DFT results

Formula	Space group	System	Theory	Remark	Result
Se4 Sn1 Ti1	-	freestanding sheet, -0.75% biaxial strain in its plane	PET-OMAD-S (machine-learned potential)	-	E$_{strain}$ 0.982 meV/atom; avg. in-plane σ$_{2D}$ (tension > 0) -0.544 N/m
Mo2 N3 W1	No. 12	+3.6% shear strain between [100] and [010]	PET-MAD-S 1.6 (machine-learned potential)	-	E$_{strain}$ 8.812 meV/atom; shearing stress 7.987 GPa
Si2GeSn	P-4m2	+2.4% biaxial strain in the (001) plane	GFN1-xTB (tight binding)	-	E$_{strain}$ 7.773 meV/atom; average in-plane stress (σ$_{xx}$ + σ$_{yy}$)/2 (tensile > 0) 2.044 GPa
Ag1 Bi1 O12 V4	No. 2	+1.5% uniaxial strain along [010]	DFT (PBE)	-	E$_{strain}$ 1.127 meV/atom; uniaxial stress (tension positive) 1.699 GPa
PtLiSi	F-43m	+2% biaxial strain in the (001) plane	MACE-MPA-0 (machine-learned potential)	-	E$_{strain}$ 3.155 meV/atom; average in-plane stress (σ$_{xx}$ + σ$_{yy}$)/2 (tensile > 0) 1.660 GPa
In1 Li4 O6 V1	No. 8	-0.5% biaxial strain in the (001) plane	DFT (PBE)	-	E$_{strain}$ 0.173 meV/atom; average in-plane stress (σ$_{xx}$ + σ$_{yy}$)/2 (tensile > 0) -0.444 GPa
cristobalite-like GeSe$_{2}$	No. 122	-2.4% uniaxial strain along [100]	DFT-LDA	doubtful: it includes the strain energy of another functional's geometry	E$_{strain}$ -3.284 meV/atom
perovskite NaZnF$_{3}$	-	+3% biaxial strain in the (001) plane, other dimensions held	r2SCAN meta-GGA	-	E$_{strain}$ 10.26 meV/atom; average in-plane stress (σ$_{xx}$ + σ$_{yy}$)/2 (tensile > 0) 4.991 GPa
Pd1 Pt1 Si2	No. 26	+3.6% biaxial strain in the (010) plane, other dimensions held	MACE-MPA-0 (machine-learned potential)	-	E$_{strain}$ 36.98 meV/atom; average in-plane stress (σ$_{xx}$ + σ$_{yy}$)/2 (tensile > 0) 9.921 GPa
C1 Ge1 Si4	No. 44	-1.5% uniaxial strain along [100]	SevenNet-l3i5 (machine-learned potential)	doubtful: it relaxed to a cell whose proportions differ from the given one's by over 8%	E$_{strain}$ 1.406 meV/atom; uniaxial stress (tension positive) -1.727 GPa
hcp Mg	P63/mmc	+2.25% uniaxial strain along [11-20]	DFT (PBEsol)	doubtful	E$_{strain}$ -0.914 meV/atom
fluorite-type PtSn$_{2}$	-	-2.4% biaxial strain in the (001) plane, other dimensions held	DFT (PBEsol)	doubtful	E$_{strain}$ 19.78 meV/atom
O6 Pb1 Ta2	No. 62	+0.8% uniaxial strain along [001]	DFT (PBEsol)	-	E$_{strain}$ 0.356 meV/atom; uniaxial stress (tension positive) 1.214 GPa
8H-SiC	-	+3% biaxial strain in the (0001) plane	BLYP	-	E$_{strain}$ 29.96 meV/atom; average in-plane stress (σ$_{xx}$ + σ$_{yy}$)/2 (tensile > 0) 14.19 GPa
Y2GeMoS8	I-4m2	-3% biaxial strain in the (001) plane, other dimensions held	DFT (PBEsol)	-	E$_{strain}$ 18.77 meV/atom; average in-plane stress (σ$_{xx}$ + σ$_{yy}$)/2 (tensile > 0) -4.476 GPa
CoPdCu	P-3m1	+1.5% biaxial strain in the (0001) plane	EAM (force field)	-	E$_{strain}$ 4.652 meV/atom; average in-plane stress (σ$_{xx}$ + σ$_{yy}$)/2 (tensile > 0) 3.746 GPa
Ga1 P1	No. 166	-0.8% biaxial strain in the (10-10) plane	CHGNet 0.3.0 (machine-learned potential)	-	E$_{strain}$ 0.625 meV/atom; average in-plane stress (σ$_{xx}$ + σ$_{yy}$)/2 (tensile > 0) -0.624 GPa
In3 N6 Sc2 Y1	No. 12	+0.8% uniaxial strain along [010]	DFT (PBEsol)	-	E$_{strain}$ 0.568 meV/atom; uniaxial stress (tension positive) 1.982 GPa
Ge3Si3N8	R3	+1.6% biaxial strain in the (0001) plane	DFT-LDA	doubtful	E$_{strain}$ 7.986 meV/atom
Al1 Ga1 N2	No. 156	+1.5% shear strain between [0001] and [1-100]	PET-OMAD-S (machine-learned potential)	-	E$_{strain}$ 0.738 meV/atom; shearing stress 1.416 GPa
In5AlN6	Cm	+1.5% uniaxial strain along [100]	DFT (PBEsol)	-	E$_{strain}$ 1.604 meV/atom; uniaxial stress (tension positive) 2.474 GPa
AgO4I	I-42m	+1% biaxial strain in the (001) plane	PBE+D3(BJ)	-	E$_{strain}$ 0.465 meV/atom; average in-plane stress (σ$_{xx}$ + σ$_{yy}$)/2 (tensile > 0) 0.611 GPa
L21 AuAgZn$_{2}$	-	+0.8% biaxial strain in the (001) plane	BLYP	doubtful	E$_{strain}$ -1.974 meV/atom
Ga1 In1 O4 Zn1	No. 160	-3.6% uniaxial strain along [0001], other dimensions held	DFT (PBEsol)	-	E$_{strain}$ 13.48 meV/atom; uniaxial stress (tension positive) -10.10 GPa
wurtzite BN	-	-3% biaxial strain in the (10-10) plane, other dimensions held	non-SCC DFTB (tight binding)	-	E$_{strain}$ 29.27 meV/atom; average in-plane stress (σ$_{xx}$ + σ$_{yy}$)/2 (tensile > 0) -26.75 GPa
MnRuAs	P-62m	-3% biaxial strain in the (0001) plane	DFT (PBE)	doubtful	E$_{strain}$ 24.69 meV/atom
Fe1 Nb1 O6 Pb2	No. 123	+4.5% shear strain between [001] and [100]	PET-OMat-S (machine-learned potential)	-	E$_{strain}$ 5.320 meV/atom; shearing stress 3.028 GPa
2H-CuInO$_{2}$	No. 194	+1% uniaxial strain along [0001]	PET-OMAD-S (machine-learned potential)	-	E$_{strain}$ 1.088 meV/atom; uniaxial stress (tension positive) 2.538 GPa
S3 Ta1 Tl1	No. 62	+1.5% uniaxial strain along [100]	r2SCAN meta-GGA	-	E$_{strain}$ 0.286 meV/atom; uniaxial stress (tension positive) 0.293 GPa
zinc-blende ZnSe	-	-2% biaxial strain in the (001) plane	DFT (PBEsol)	-	E$_{strain}$ 4.909 meV/atom; average in-plane stress (σ$_{xx}$ + σ$_{yy}$)/2 (tensile > 0) -1.681 GPa
zinc-blende ZnS	F-43m	-0.5% uniaxial strain along [110]	Stillinger-Weber (force field)	-	E$_{strain}$ 0.098 meV/atom; uniaxial stress (tension positive) -0.323 GPa
Ge1 Ni1 Pd1 Si1	No. 6	+2.4% uniaxial strain along [100]	DFT (PBEsol)	doubtful: the k-mesh, or the interpolation on it, may be too coarse	E$_{strain}$ 1.056 meV/atom; uniaxial stress (tension positive) 0.429 GPa